Computed values

formula  symmetry  theory  remark  mixing energy relative to CaS and PbS in the Fm3̄m structure [meV/atom]
PbCa₃S₄  Pm3̄m  DFT-PBEsol  doubtful  11.56
PbCaS₂  P4/mmm  rev-vdW-DF2  doubtful  34.20